Calculated properties

At the r2SCAN-D4/SMD//B3LYP-D4 with 12 explicit outer waters level, the aqueous equilibrium [Ag(NH3)2]⁺ + NH3 ⇌ [Ag(NH3)3]⁺ (remark: the same calculation in ωB97M-V/SMD missed its lab check; the method's mean absolute error on like measurements is 1.9 log units) shows a log10 of the binding constant at 25 °C of 0.2.

At the LC-ωPBE-D3(BJ)/SMD//B3LYP-D4 with no outer waters level, the reaction [In(H3SiO4)(H2O)5]²⁺ + H3SiO4⁻ ⇌ [In(H3SiO4)2(H2O)4]⁺ + H2O in aqueous solution (ligand, in any protonation state: silicate) (remark: the same calculation in ωB97M-V/SMD missed its lab check; the method's mean absolute error on like measurements is 8.8 log units) shows a log10 of the binding constant at 25 °C of 14.9.

According to r2SCAN-D4/SMD//B3LYP-D4 with 12 explicit outer waters, the complex formation step NH3 + [Au(H2O)4]³⁺ ⇌ [Au(NH3)(H2O)3]³⁺ + H2O in aqueous medium (remark: the same calculation in ωB97M-V/SMD missed its lab check; the method's mean absolute error on like measurements is 1.9 log units) has a log10 of the binding constant at 25 °C of 13.1.

At the DLPNO-CCSD(T)/CBS//B3LYP-D4 plus ωB97M-V/SMD solvation with no outer waters level, [Ru(NH3)2(H2O)4]²⁺ + NH3 ⇌ [Ru(NH3)3(H2O)3]²⁺ + H2O in water (remark: the same calculation in ωB97M-V/SMD missed its lab check; the method's mean absolute error on like measurements is 9.5 log units) shows a log10 of the binding constant at 25 °C of 8.9.

At the r2SCAN-D4/SMD//B3LYP-D4 with 12 explicit outer waters level, the aqueous equilibrium [SnCl3]⁻ + Cl⁻ ⇌ [SnCl4]²⁻ (remark: the same calculation in ωB97M-V/SMD missed its lab check; the method's mean absolute error on like measurements is 1.9 log units; a species may have a lower form) shows a log10 of the binding constant at 25 °C of -3.1.

According to PBE0-D3(BJ)/SMD//B3LYP-D4 with no outer waters, the aqueous ligand substitution [SnCl4(H2O)2] + Cl⁻ → [SnCl5(H2O)]⁻ + H2O (remark: the same calculation in ωB97M-V/SMD missed its lab check; the method's mean absolute error on like measurements is 8.8 log units) has a log10 of the binding constant at 25 °C of 11.2.

According to r2SCAN-D4/SMD//B3LYP-D4 with 12 explicit outer waters, the aqueous equilibrium [Ga(C2H4NO2)(H2O)4]²⁺ + C2H4NO2⁻ ⇌ [Ga(C2H4NO2)2(H2O)2]⁺ + 2 H2O (ligand, in any protonation state: glycinate) (remark: the same calculation in ωB97M-V/SMD missed its lab check; the method's mean absolute error on like measurements is 1.9 log units) has a log10 of the binding constant at 25 °C of 7.7.

According to r2SCAN-D4/SMD//B3LYP-D4 with 12 explicit outer waters, the aqueous ligand substitution [AlF3(H2O)3] + F⁻ → [AlF4(H2O)2]⁻ + H2O (remark: the same calculation in ωB97M-V/SMD missed its lab check; the method's mean absolute error on like measurements is 1.9 log units) has a log10 of the binding constant at 25 °C of 2.9.

At the ωB97M-V/SMD//B3LYP-D4 with 12 explicit outer waters level, the aqueous-phase ligand substitution [Ba(H2O)9]²⁺ + C5H7O2⁻ → [Ba(C5H7O2)(H2O)6]⁺ + 3 H2O (ligand, in any protonation state: acetylacetonate) (remark: this method missed its lab check; the method's mean absolute error on like measurements is 1.8 log units) shows a log10 of the binding constant at 25 °C of 1.9 and a standard Gibbs energy of reaction at 25 °C of -10.8 kJ/mol.

At the DLPNO-CCSD(T)/CBS//B3LYP-D4 plus ωB97M-V/SMD solvation with no outer waters level, the aqueous-phase ligand substitution [Pd(H2O)4]²⁺ + C5H7O2⁻ → [Pd(C5H7O2)(H2O)2]⁺ + 2 H2O (ligand, in any protonation state: acetylacetonate) (remark: the same calculation in ωB97M-V/SMD missed its lab check; the method's mean absolute error on like measurements is 9.5 log units; a structure keeps a stray imaginary mode) shows a log10 of the binding constant at 25 °C of 29.5.

According to ωB97M-V/SMD//B3LYP-D4 with 12 explicit outer waters plus a DLPNO-CCSD(T) correction found without them, complex formation in aqueous solution according to [Cu(H2O)4]⁺ + NH3 ⇄ [Cu(NH3)(H2O)2]⁺ + 2 H2O (remark: the same calculation in ωB97M-V/SMD missed its lab check; the method's mean absolute error on like measurements is 2.3 log units) has a log10 of the binding constant at 25 °C of 8.4.

At the LC-ωPBE-D3(BJ)/SMD//B3LYP-D4 with no outer waters level, [Cr(H2O)6]³⁺(aq) + C2H6O7P2²⁻(aq) ⇌ [Cr(C2H6O7P2)(H2O)4]⁺(aq) + 2 H2O (ligand, in any protonation state: 1-hydroxyethane-1,1-diphosphonate) (remark: the same calculation in ωB97M-V/SMD missed its lab check; the method's mean absolute error on like measurements is 8.8 log units) shows a log10 of the binding constant at 25 °C of 28.0.